DFT results

tetragonal ZrZnGe2 [P4/mmm, No. 123] | r2SCAN | volume 17.3 Å³ per atom
cubic Laves phase lanthanum dialuminide(210) surface [Fd-3m, No. 227] | r2SCAN+rVV10 | work function 3.33 eV
In2TeSe [P-6m2] | the study of doping limits (r2SCAN+rVV10, against HSE06's band edges) | p-type doping limit above the valence-band top -0.55 eV
tetragonal Fe5Ga2Si [P4/mmm, No. 123] | r2SCAN | density 7.64 g/cm³ | energy above competing phases 135 meV/atom | cohesive energy 4.24 eV/atom | states at Fermi level 0.68 per eV per atom
orthorhombic SrCa3O4 [Cmmm, No. 65] | r2SCAN | bulk modulus 110 GPa
trigonal potassium hexacyanoplatinate(IV) [P-31m, No. 162] | r2SCAN+rVV10 | shear modulus 4 GPa | Young's modulus 10 GPa
monoclinic dibromodichlorosilane(10-2) surface [P2_1/c, No. 14] | r2SCAN+rVV10 | surface energy 0.09 J/m²
cubic Fe2HfAl(100) surface [Fm-3m, No. 225] | r2SCAN | surface energy 1.95 J/m²
AsS2 [P21] | evGW0 | calculated band gap 2.51 eV
Nb2Be17 [R-3m], (01-12) surface | r2SCAN | surface energy 2.80 J/m²
rhombohedral CdInSbTe [R3m, No. 160] | r2SCAN | net magnetic moment 0.00 μB per atom
gamma-C2S | r2SCAN | electronic permittivity by r2SCAN 2.82
tetragonal Zn2GeTe4 [I-4, No. 82] | r2SCAN+rVV10 | volume 29.6 Å³ per atom
ScPt5Si [P4/mmm], (113) surface | r2SCAN | work function 5.10 eV
tetragonal Li2MgCdAs2 [P-4m2, No. 115] | HSE06 | calculated least direct gap 1.55 eV | calculated band gap with spin-orbit coupling 1.46 eV | density 4.15 g/cm³ | energy above competing phases 1 meV/atom
orthorhombic TiSnO4 [Cmmm, No. 65] | an optimally tuned hybrid (PBE-based) | tuned share of exact exchange at short range 21.5 % | spread of the Wannier function that it's tuned on 1.04 Å²